Calculated properties

H abstraction from adsorbed Ru(acac)2(CO)₂, giving Ru(CH₃C(O)CHC(CH₂)O)(acac)(CO)₂* and H*, on ruthenium(0001) bearing a NH precoverage of 3.8 nm⁻², 1.59 nm² cell, acac: acetylacetonate by rev-vdW-DF2 (remark: this method missed its lab check on clean surfaces' barriers; any barrier to entering the layer is left out) → transition-state energy relative to the gas-phase reactant -2.14 eV
decomposition of *CH₃OH to *CH₃ and *OH on C₆H₆-modified Mo(110) (C₆H₆ coverage 1.7 nm⁻²), slab cell with a surface area of 1.75 nm² by r2SCAN+rVV10//rev-vdW-DF2 (remark: the same calculation in rev-vdW-DF2 missed its lab check on clean surfaces' barriers; the program warned about an electronic state; any barrier to entering the layer is left out) → transition-state energy relative to the gas-phase reactant 0.10 eV
reaction Ir(MeCp)(chd)* → Ir(MeCp)* + chd* on Ir(211) precovered with 5.5 H per nm², 1.82 nm² cell, chd: 1,3-cyclohexadiene by optB88-vdW//rev-vdW-DF2 (remark: the same calculation in rev-vdW-DF2 missed its lab check on clean surfaces' barriers) → transition-state energy relative to the gas-phase reactant -3.03 eV
reaction Rh(EtCp)(cod)* → Rh(cyclo[C(CHCH3)CHCHCHCH])(cod)* + H* on Rh(211) precovered with 7.9 O per nm², 1.78 nm² cell, cod: 1,5-cyclooctadiene by r2SCAN+rVV10//rev-vdW-DF2 (remark: the same calculation in rev-vdW-DF2 missed its lab check on clean surfaces' barriers; the barrier may be too high, as the path starts above the reactants' lowest state; the surface itself rearranges; the layer rearranges into a higher form than its reference, and a lower one may exist; any barrier to entering the layer is left out; the slab's lower magnetic state isn't used) → transition-state energy relative to the gas-phase reactant -0.55 eV